Simulation summary

According to ωB97X-D3(BJ), gaseous Zr(OMe)4(NCMe) (name: (acetonitrile)tetramethoxozirconium) has a Hirshfeld charge on the Zr atom of 0.79 e, a least positive Hirshfeld charge on one methoxo ligand of -0.26 e, a most positive Hirshfeld charge on one methoxo ligand of -0.23 e and a Hirshfeld charge on the acetonitrile ligand of 0.22 e.